Simulation summary

RhBr2 + Br⁻ channel of DEA to gaseous RhBr3 | ωB97M-V//ωB97X-D3(BJ) (remark: not checked against measurements; a ground state's spin is unsure) | 0 K thermochemical threshold energy -1.66 eV